compound; symmetry; case; expt.; theory; remark; result
Hg-Hf-Pd compound HgHfPd; P4/nmm, no. 129; -; -; HSEsol; -; electronic density of states near the Fermi level (within about 0.2 eV) 0.413 states/eV per atom
niobium tungsten tantalum carbide (Nb2WTaC4); Cm, no. 8; -; -; DFT (r2SCAN); -; volume per atom 11.3 Å³ per atom
beta-cristobalite-type germanium oxide; I-42d, no. 122; ε_biax = +3% in the (001) plane; unstrained GeO2 (rutile, P42/mnm): band gap = 4.68 eV; WC; -; theoretical E_gap 3.71 eV
O8 Pb1 Si2 Sn1; Cmmm, no. 65; -; -; DFT-PBEsol; -; volume per atom 10.4 Å³ per atom
La1 Na1 S1 Se1; R3m, no. 160; -; -; hybrid DFT (HSE06); -; "theoretical Eg (direct) 3.679 eV; directionally averaged hole effective mass (harmonic mean) 1.001 m0"
Ca-Pd-In compound Ca2Pd2In; Immm, no. 71; in the unit cell of Ca2Pd2Ag; -; hybrid DFT (HSE06); -; theoretical E_gap 0.00 eV
lithium tetraiodoaluminate (LiAlI4); I-4, no. 82; -; -; DFT-PBEsol; -; formation energy -1.05 eV atom⁻¹
Rh-Pt compound RhPt3; Pmmm, no. 47; -; -; r²SCAN+rVV10; doubtful: it includes the strain energy of another functional's geometry; formation energy -0.01 eV atom⁻¹
barium copper indium sulfide (BaCu2InS4); I222, no. 23; -; -; DFT (r2SCAN); -; "crystallographic density Dx 4.725 g/cm3; nearest-neighbor distance averaged over all atoms 2.498 Å; unit-cell parameter a 6.538 Å; lattice parameter b 6.544 Å; unit cell dimension c 8.337 Å; average nearest-neighbor distance at the 2-coordinate Cu site 2.399 Å"
K-Ag compound KAg2; Imma, no. 74; -; -; DFT-PBEsol; -; formation energy 0.15 eV atom⁻¹
chalcopyrite CuBSe2; I-42d; -1.5% uniaxial strain along [110]; -; PET-MAD-S 1.6 (machine-learned potential); -; "strain energy per atom 1.714 meV atom⁻¹; axial stress under uniaxial loading (tensile positive) -2.148 GPa"
Mo1 Se1 Te1; R3m, no. 160; ε_biax = +3% in the (0001) plane; -; rev-vdW-DF2; -; theoretical Eg (direct) 1.056 eV